Simulation summary

Crystal, Symmetry, Case, Functional, Remark, Result
AsPd4Sn3Sr2, "P-4m2, no. 115", "neutral native Sr interstitial, 30-atom supercell, referenced to the pure elements", PBEsol, doubtful: a label or description may not fit the structure that was computed, formation energy 2.17 eV
K2Sn3Te5, "C2/m, no. 12", "(100) slab, 13.6 Å thick film", BEEF-vdW, -, calculated smallest direct gap 0.378 eV